Calculated properties

Mg2ZnO3 (space group I4/mmm), +1.6% biaxial strain in the (001) plane / PBEsol / strain along the (001) plane normal: -1.195 %
YCu4Al8 (space group I4/mmm, no. 139), (001) in-plane biaxial strain of +1.5% / PBEsol / strain along the (001) plane normal: -0.773 %
Ge2STe (space group Cm), +2% biaxial strain in the (001) plane / r2SCAN / strain along the (001) plane normal: -1.700 %
SrAgNiAs2 (space group I-4m2, no. 119), (001) in-plane biaxial strain of +1% / PBEsol / strain along the (001) plane normal: -1.224 %
Sn2MgO3 (space group P4/nmm), -1.5% biaxial strain in the (001) plane / rev-vdW-DF2 / strain along the (001) plane normal: 1.433 %
matlockite-type bismuth(III) oxyiodide, (001) in-plane biaxial strain of +0.8% / PBE+D3(BJ) / strain along the (001) plane normal: -0.917 %
Pb3Ti2SnO9 (space group P4mm, no. 99), (001) in-plane biaxial strain of -0.75% / PBEsol / strain along the (001) plane normal: 2.240 %
SrCaMoWO8 (space group I-4, no. 82), (001) in-plane biaxial strain of +1% / PBE / strain along the (001) plane normal: -0.827 %
white tin (elemental tin), (001) in-plane biaxial strain of -2% / PBEsol / strain along the (001) plane normal: 1.153 %
Na2Re2AsP (space group P4mm, no. 99), (001) in-plane biaxial strain of +3% / PBE / strain along the (001) plane normal: -2.390 %
RuNiAl2 (space group P4/mmm, no. 123), (001) in-plane biaxial strain of +1% / PBEsol / strain along the (001) plane normal: -0.726 %
CoCuAl3 (space group I4mm, no. 107), (001) in-plane biaxial strain of +2% / PBEsol / strain along the (001) plane normal: -3.049 %
rutile (titanium(IV) oxide), (001) in-plane biaxial strain of -1.2% / PBEsol / strain along the (001) plane normal: 0.822 %
Sr2TiSnO6 (space group I4/m, no. 87), (001) in-plane biaxial strain of +1.2% / PBE / strain along the (001) plane normal: -0.818 %
Cu3In2GaSe6 (space group P-4m2), -0.5% biaxial strain in the (001) plane / PBEsol / strain along the (001) plane normal: 0.642 %
tetragonal monostrontium ruthenate (space group I4/mcm, no. 140), (001) in-plane biaxial strain of -2.4% / PBE / strain along the (001) plane normal: 2.135 %